Simulation summary

* AgCuHgGeSe4 [I-4], neutral Ge vacancy defect (VGe), supercell size: 32 atoms: r²SCAN calculated largest gap near EF 0.231 eV, calculated highest occupied to lowest unoccupied eigenvalue gap 0.000 eV
* AlB2-type ZrB2 [P6/mmm], Gd substituting for Zr, 1 in 8: PBEsol+U DOS near EF (about ±0.4 eV) 0.109 states/eV per atom, spin polarisation near the Fermi level -3.43 %, total magnetization of the cell 7.09 μB, maximum local spin moment 6.874 μB
* FeCu4Pd4 [I4/mmm]: PBEsol+DMFT calculated E_gap 0.0 eV
* NiB4 [R-3m], P substituting for B (7-fold site), 1 in 52: r²SCAN cell parameter a 2.925 Å, lattice constant c 14.96 Å, average distance from the dopant site to its 7 nearest neighbors 2.096 Å, relative change in mean atomic volume 1.640 %